ZnPt<sub>6</sub>Zr (P4/mmm) | r²SCAN | R(450 nm): 64 % | R(550 nm): 57 % | R(633 nm): 57 % | R(650 nm): 57 %
C<sub>14</sub>H<sub>16</sub>O<sub>4</sub>Se (C2/c) | r²SCAN+rVV10 | per-atom electron population of the occupied C(2p) states: 2.8 | occupied C 2p band center relative to the valence band maximum: -4.13 eV | per-atom electron population of the occupied H(1s) states: 0.7 | occupied H 1s band center relative to the valence band maximum: -4.19 eV | per-atom electron population of the occupied O(2p) states: 4.6 | occupied O 2p band center relative to the valence band maximum: -2.93 eV